First-principles data

Formula & Symmetry & Case & Method & Remark & Result \\
\hline
orthorhombic HfZrAu2Al2 & Amm2, #38 & - & HSEsol & - & V/N 18 Å3/atom \\
trigonal Ta2Nb2CN & P3m1, #156 & (11-20) biaxial strain, ε = +2% & r2SCAN+SOC & - & V/N 14 Å3/atom \\
trigonal Rb2LiAlH6 & P-3m1, #164 & - & PET-MAD-S 1.6 (machine-learned potential) & - & ΔHf -0.3 eV/atom \\
Zn2HfO4 & C2/m & -0.5% biaxial strain in the (010) plane & MACE-MPA-0+D3(BJ) (machine-learned potential) & without LO-TO splitting & highest phonon wavenumber at q = 0 (without LO–TO splitting) 716 cm^-1 \\